* α-quartz SiO<sub>2</sub>(0001) with a geminal silanol density of 9.7 nm⁻², surface O atom (bonded to Si, and to Zr of the adsorbate; accepting an H bond from O; 0.3 Å above the adsorbate-free surface's top heavy atom) beside reacted Zr(NMe2)4 (turned into C8H25N4Zr (with H from the slab, on O)), adsorbed at an areal density of 0.70/nm²: r2SCAN ΔSCF on r2SCAN+rVV10 geometries (remark: its lab check passed, but had no case like this; other products may be lower) binding energy E<sub>b</sub> of the oxygen 1s level with respect to the vacuum level of the surface without adsorbates (calibrated to one measured line) 536.01 eV, O 1s binding energy shift relative to the substrate peak -2.00 eV, initial-state O 1s chemical shift referenced to the substrate signal -1.28 eV, final-state relaxation term in BE(O 1s) − BE(substrate O 1s) -0.72 eV
* hydroxylated α-Al2O3(0001), with 15.3 bridging OH per nm², surface O atom (bonded to H and 2 Al, and to Al of the adsorbate; donating 2 H bonds to O; 0.1 Å above the adsorbate-free surface's top heavy atom) beside intact adsorbed AlHMe2, coverage 0.73 per nm²: HSE06 ΔSCF on r2SCAN+rVV10 geometries (remark: its lab check passed, but had no case like this) binding energy E<sub>b</sub> of the oxygen 1s level with respect to the vacuum level of the surface without adsorbates (calibrated to one measured line) 536.41 eV, O 1s binding energy shift relative to the substrate peak 2.26 eV
* hydroxylated monoclinic HfO2(-111), with 2.3 terminal OH and 2.3 bridging OH per nm², surface O atom (bonded to Hf, and to Mo of the adsorbate; accepting an H bond from O; 0.1 Å above the adsorbate-free surface's top heavy atom) beside the adsorbed product of the step O-MoO2Cl* + H2O → O-MoO2(OH)* + HCl (earlier: MoO2Cl2 binds at O-H and loses Cl as HCl), coverage 0.76 per nm²: HSE06 ΔSCF on r2SCAN+rVV10 geometries (remark: its lab check passed, but had no case like this; the product may have lower forms) binding energy E<sub>b</sub> of the oxygen 1s level with respect to the vacuum level of the surface without adsorbates (calibrated to one measured line) 536.32 eV, O 1s binding energy shift relative to the substrate peak 1.12 eV
* clean Mo(110), O atom (in C5MoO5; bonded to C, and to 2 Mo of the surface) of the adsorbed product of the step Mo(CO)6 → Mo(CO)5* + CO*, adsorbed at an areal density of 0.89/nm²: PBEsol ΔSCF on r2SCAN+rVV10 geometries (remark: its lab check passed, but had no case like this; the product may have lower forms) oxygen 1s electron binding energy below the Fermi level after calibration against a single experimental peak 531.48 eV
* clean (10-10) surface of AlN, O atom (in ClMoO2; bonded to Mo, and to Al of the surface) of reacted MoO2Cl2 (split into ClMoO2 (on Al and N) and Cl (on Al)), adsorbed at an areal density of 1.08/nm²: r2SCAN ΔSCF on r2SCAN+rVV10 geometries (remark: its lab check passed, but had no case like this; other products may be lower) binding energy E<sub>b</sub> of the oxygen 1s level with respect to the vacuum level of the surface without adsorbates (calibrated to one measured line) 535.20 eV
* OH-terminated amorphous InGaZnO<sub>4</sub> (6.9 OH nm⁻²), surface O atom (bonded to 2 H and In; donating an H bond to O; 0.2 Å above the adsorbate-free surface's top heavy atom) beside reacted H2S (split into SH (on Zn) and H (on O)), adsorbed at an areal density of 0.86/nm²: HSE06 ΔSCF on r2SCAN+rVV10 geometries (remark: its lab check passed, but had no case like this; one small patch, and a learned potential made the glass; the surface is metastable, as it has a lower form; other products may be lower) binding energy E<sub>b</sub> of the oxygen 1s level with respect to the vacuum level of the surface without adsorbates (calibrated to one measured line) 538.41 eV, O 1s binding energy shift relative to the substrate peak 3.88 eV
* Si(111), with one H on each top Si atom, O atom (in Cl2HMoO2; bonded to Mo, and to 2 Si of the surface) of reacted MoO2Cl2 (split into Cl2MoO (on H and Si) and O (on Si)), coverage 0.87 per nm²: HSE06 ΔSCF on r2SCAN+rVV10 geometries (remark: its lab check passed, but had no case like this; other products may be lower) binding energy E<sub>b</sub> of the oxygen 1s level with respect to the vacuum level of the surface without adsorbates (calibrated to one measured line) 536.50 eV
* amorphous Si2N2O with 1.7 NH2, 3.4 OH and 3.4 NH per nm², surface O atom (bonded to 2 Si; 2.8 Å below the surface's top heavy atom; one of 5 alike): PBEsol ΔSCF on r2SCAN+rVV10 geometries (remark: its lab check passed, but had no case like this; one small patch, and a learned potential made the glass; the surface is metastable, as it has a lower form) O 1s BE (vs. E<sub>vac</sub>, one-point calibration to experiment) 536.64 eV, O 1s binding energy shift relative to the substrate peak 0.30 eV
* pristine monoclinic ZrO<sub>2</sub>(001): PBEsol ΔSCF on r2SCAN+rVV10 geometries (remark: its lab check passed, but had no case like this; the surface is metastable, as it has a lower form) O 1s core-electron binding energy (CEBE) in the slab interior at ~5 Å depth, referred to vacuum and anchored to one measured line 535.82 eV
* clean Ir(111), O atom (bonded to C and Si, and to Ir of the surface) of intact adsorbed SiMe3(OMe), adsorbed at an areal density of 0.98/nm²: r2SCAN ΔSCF on r2SCAN+rVV10 geometries (remark: its lab check passed, but had no case like this) oxygen 1s electron binding energy below the Fermi level after calibration against a single experimental peak 531.90 eV
* pristine NiSi(010) in the Pnma setting with b as the smallest lattice parameter, O atom (in CO; bonded to C) of reacted Ni(CO)4 (split into C3NiO3 (on Ni and Si) and CO (on Ni)), adsorbed at an areal density of 0.89/nm²: PBEsol ΔSCF on r2SCAN+rVV10 geometries (remark: its lab check passed, but had no case like this; the thin slab distorts; the surface is metastable, as it has a lower form; other products may be lower) oxygen 1s electron binding energy below the Fermi level after calibration against a single experimental peak 532.80 eV
* bare Ru(0001), O atom (in C13H17HfO; bonded to C and Hf, and to Ru of the surface) of reacted Hf(MeCp)2Me(OMe) (split into C13H17HfO (on Ru) and CH3 (on Ru)), coverage 0.63 per nm²: RPBE ΔSCF on r2SCAN+rVV10 geometries (remark: its lab check passed, but had no case like this; other products may be lower) oxygen 1s electron binding energy below the Fermi level after calibration against a single experimental peak 531.65 eV
* TiN(111) slab capped by a complete O plane in place of the next N plane, with one O–H bond per three capping O atoms, O atom (bonded to Mo, and to Ti of the surface; accepting an H bond from O) of intact adsorbed MoOCl4, adsorbed at an areal density of 1.08/nm²: r2SCAN ΔSCF on r2SCAN+rVV10 geometries (remark: its lab check passed, but had no case like this; an idealized termination; a bond of the surface opens) oxygen 1s electron binding energy below the Fermi level after calibration against a single experimental peak 530.15 eV
* monoclinic HfO2(010) between Pt(111) electrodes, O atom (bonded to 4 Hf at 2.13 to 2.31 Å; 4.2 Å into the monoclinic HfO2(010) from the electrode's outer plane) in a stack: r2SCAN ΔSCF (remark: atoms' shifts narrowly missed their lab check; one small model of the interface; the oxide's binding energies are probably too high) O 1s CEBE (zero at E<sub>F</sub>, scale calibrated to one measured line) 530.18 eV